Computed values

- NaLiAl2O4 [Pc], +2% biaxial strain in the (100) plane, other dimensions held: DFT (PBE) avg. NN distance r_NN 1.865 Å, minimum first-shell distance around Al 1.754 Å, maximum first-shell Al–neighbour separation r_max 1.821 Å
- InGaSe2Te [#160], at the lattice parameters of BiGaSe2Te: PBE+D3(BJ) avg. NN distance r_NN 2.761 Å, average nearest-neighbor distance at the 6-coordinate In site 2.890 Å
- LaSc2S4I [#123], at the lattice parameters of LaSc2S4Br: DFT (PBEsol) avg. NN distance r_NN 2.552 Å, average nearest-neighbor distance at the 2-coordinate I site 2.720 Å
- theta-aluminium oxide, [001], [010] shear strain component = +3.38%: DFT (PBE) avg. NN distance r_NN 1.801 Å, minimum first-shell distance around O 1.771 Å, maximum first-shell O–neighbour separation r_max 2.068 Å
- VMo2CrN4 [P-6m2], on the lattice of TaMo2CrN4: DFT (PBEsol) (remark: doubtful) avg. NN distance r_NN 2.108 Å, average nearest-neighbor distance at the 6-coordinate V site 2.090 Å
- ScIn2GaO6 [#146], ε_biax = +2% in the (0001) plane, all other strains zero: DFT (PBE) avg. NN distance r_NN 2.102 Å, minimum first-shell distance around In 2.158 Å, maximum first-shell In–neighbour separation r_max 2.358 Å
- In7Sn [#187]: DFT (PBEsol) (remark: doubtful) avg. NN distance r_NN 3.282 Å, lattice parameter a 6.583 Å, unit-cell edge length c 5.447 Å
- W2MoSi6 [#21], ε_biax = +2.4% in the (100) plane, all other strains zero: DFT (PBEsol) avg. NN distance r_NN 2.604 Å, minimum first-shell distance around Si 2.598 Å, maximum first-shell Si–neighbour separation r_max 2.737 Å
- cubic lanthanum aluminum oxide [#221], [110] axis strained by +3%, remaining dimensions unchanged: DFT (PBE) avg. NN distance r_NN 2.079 Å, minimum first-shell distance around Al 1.910 Å, maximum first-shell Al–neighbour separation r_max 1.939 Å
- TaNb2P3 [#44], [010], [100] shear strain component = +1.5%: DFT (PBEsol) avg. NN distance r_NN 2.506 Å, minimum first-shell distance around P 2.504 Å, maximum first-shell P–neighbour separation r_max 2.542 Å
- Sn2Ge3 [#166], ε_biax = +1.6% in the (0001) plane, all other strains zero: DFT (PBE) avg. NN distance r_NN 2.624 Å, minimum first-shell distance around Sn 2.698 Å, maximum first-shell Sn–neighbour separation r_max 2.898 Å
- Co3Pt2Pd3 [#99], at the lattice parameters of Co3Pt2Ni3: DFT (PBEsol) avg. NN distance r_NN 2.462 Å, average nearest-neighbor distance at the 12-coordinate Pd site 2.600 Å
- InGaO3 [#155], [0001], [1-100] shear strain component = +1.5%: DFT (PBE) avg. NN distance r_NN 2.047 Å, minimum first-shell distance around Ga 1.995 Å, maximum first-shell Ga–neighbour separation r_max 2.119 Å
- boron monoarsenide, sheet: DFT (PBEsol) avg. NN distance r_NN 1.947 Å, thickness t measured between outermost atomic centres 0.000 Å, lattice parameter a 3.373 Å, average nearest-neighbor distance at the 3-coordinate As site 1.947 Å
- P5Br2 [#166], at the lattice parameters of P5I2: PBE+D3(BJ) avg. NN distance r_NN 2.516 Å, average nearest-neighbor distance at the 3-coordinate Br site 2.777 Å
- Mn3Fe5 [Cmm2], +6.75% shear strain between [100] and [001]: DFT (PBEsol) avg. NN distance r_NN 2.329 Å, minimum first-shell distance around Mn 2.285 Å, maximum first-shell Mn–neighbour separation r_max 2.510 Å